First-principles data

## a-InGaZnO₄ at a low density of 4.75 g/cm³, O atom (bonded to 2 In and 1 Zn at 1.89 to 2.23 Å), quenched, defect-free, sample ID 6
r²SCAN results
remark: such values missed their lab check; a learned potential made the glass
¹⁷O quadrupole coupling constant (C_Q): 5.15 MHz
quadrupolar asymmetry parameter η_Q: 0.62